YFeGe2 (R-3m), (11-20) surface, 8.0 Å film by DFT (PBEsol) (remark: not the ground state; doubtful) => calculated E_g 0.0 eV
Ni3Cu4 (C2/m, No. 12) by r2SCAN meta-GGA => density of states N(E) averaged over approximately E_F ± 0.2 eV 0.730 states/eV per atom, spin polarisation near the Fermi level -48.95 %, max. atomic spin moment m_s 0.503 Bohr magnetons
Zr2O (11-20) (P-3m1, No. 164), 6.5 Å thick film by MS-PBEl (remark: doubtful: it includes the strain energy of another functional's geometry) => surface formation energy 1.8 J m⁻²
In2Ga2P3As (Cm), (010) surface, 6.0 Å film by HISS => calculated E_g 2.0 eV
ordered Ge0.75Si0.25C (010) (Cm, No. 8), 16.3 Å thick film by DFT-LDA (remark: doubtful: it includes the strain energy of another functional's geometry) => surface formation energy 1.0 J m⁻²
Sr3Fe3Si2SbO14 (P321), Ni substituting for Fe, 1 in 6 by r2SCAN meta-GGA (remark: not the ground state) => cell parameter a 8.318 Å, c lattice constant 5.151 Å, average distance from the dopant site to its 4 nearest neighbors 1.848 Å, lattice volume change on a per-atom basis -0.422 %
ordered Ga0.75Al0.25Sb (P-4m2, No. 115), neutral gallium self-interstitial, 32-atom cell, chemical potentials of the pure elements by HSE06 hybrid DFT (remark: doubtful: it includes the strain energy of another functional's geometry) => formation energy E_f 2.2 eV
TaSi2 (P3112, No. 151), tin substitutional on tantalum, on 1 of 9 sublattice sites by MACE-MPA-0 (machine-learned potential) => energy of substitution 5.0 eV